Simulation summary

tetragonal Ag2La3Mg5 [P4/mbm] / r²SCAN / n(La 5d) per atom summed over filled states 2.7 / occupied La 5d band centre relative to EF -1.14 eV / n(La 4f) per atom summed over filled states 0.1 / occupied La 4f band centre relative to EF -0.77 eV / n(Ag 4d) per atom summed over filled states 9.8 / occupied Ag 4d band centre relative to EF -5.16 eV
orthorhombic B4DyRe [Pbam] / r²SCAN / free-carrier plasma frequency 2.46 eV / RMS Fermi velocity 3.06 ×10⁵ m/s / ρλ 27.1 ×10⁻¹⁶ Ω m² / ωp,min 1.85 eV / maximum plasma energy ħω_p 2.88 eV / electrical resistivity times electron mean free path (ρ·λ) for transport along the best axis 20.4 ×10⁻¹⁶ Ω m²
triclinic C12H20Cl2ORuS [P-1], 99Ru Mössbauer parameters / r2SCAN+rVV10 / Ru isomer shift relative to Ru metal -0.60 mm/s / eQV_zz(Ru) 0.66 mm/s / principal EFG component Vzz at the Ru site 8.46 ×10²¹ V/m² / asymmetry parameter of the electric field gradient at Ru 0.13
C2H7O2N3 [P-1] / r2SCAN+rVV10 / nearest-neighbour bond length d(H–N) 1.03 Å / nearest-neighbour bond length d(C–H) 1.09 Å / nearest-neighbour bond length d(O–N) 1.26 Å / N–N nearest-neighbor distance 1.29 Å